DFT results

I/H-terminated Si(111) (I:H = 2:1, ε = −0.5%) by GGA-PBEsol (remark: counted from the hydrogen-terminated face) → Δ(surface stress) -0.559 N/m
Si(111) surface with 2/3 ML F and 1/3 ML SH by GGA-PBEsol (remark: counted from the hydrogen-terminated face) → Δ(surface stress) -0.131 N/m
⅔ F + ⅓ Br on the Si face of 3C-SiC(111) by GGA-PBEsol (remark: counted from the hydrogen-terminated face) → Δ(surface stress) -0.937 N/m
C-polar (111) surface of zinc-blende SiC at −1% applied strain with CN grafted on two-thirds of the sites and CCH on the rest by GGA-PBEsol (remark: counted from the hydrogen-terminated face) → Δ(surface stress) -2.76 N/m
⅔ F + ⅓ H on diamond (111) at −1% strain by GGA-PBEsol (remark: counted from the hydrogen-terminated face) → Δ(surface stress) -1.16 N/m
chlorine on the (111) silicon face of zinc-blende SiC by GGA-PBEsol (remark: counted from the hydrogen-terminated face) → Δ(surface stress) -4.57 N/m
C-face 3C-SiC(111) with a mixed termination of 1/3 CCH, 1/3 CN and 1/3 H under +2.6% strain by GGA-PBEsol (remark: counted from the hydrogen-terminated face) → Δ(surface stress) -0.664 N/m
As/P-terminated Ge(111) (As:P = 2:1, ε = −0.5%) by LDA (remark: counted from the hydrogen-terminated face) → Δ(surface stress) 2.86 N/m
Si(111) surface with 2/3 ML P and 1/3 ML CN by GGA-PBEsol (remark: counted from the hydrogen-terminated face) → Δ(surface stress) 3.75 N/m
C-face 3C-SiC(111) with a mixed termination of 1/3 CN, 1/3 NC and 1/3 P under −2.5% strain by LDA (remark: counted from the hydrogen-terminated face) → Δ(surface stress) -4.72 N/m
⅔ CH3 + ⅓ SiH3 on Ge(111) at +0.5% strain by GGA-PBEsol (remark: counted from the hydrogen-terminated face) → Δ(surface stress) -0.227 N/m
Si-terminated (111) surface of −3%-strained 3C-SiC with As, CCH and H each occupying one third of the sites by GGA-PBEsol (remark: counted from the hydrogen-terminated face) → Δ(surface stress) -0.246 N/m
Si-face 3C-SiC(111) terminated with 2/3 ML CN and 1/3 ML Cl by GGA-PBEsol (remark: counted from the hydrogen-terminated face) → Δ(surface stress) -2.75 N/m
(111)-oriented silicon strained by −2.5% and fully capped with CH3 and SiH3 groups in a 2:1 ratio by LDA (remark: counted from the hydrogen-terminated face) → Δ(surface stress) -0.384 N/m
OH-grafted germanium (111) with an applied strain of +1% by LDA (remark: counted from the hydrogen-terminated face) → Δ(surface stress) -0.222 N/m
H/OH/SH-terminated Si(111) (1:1:1) by GGA-PBEsol (remark: counted from the hydrogen-terminated face) → Δ(surface stress) 0.277 N/m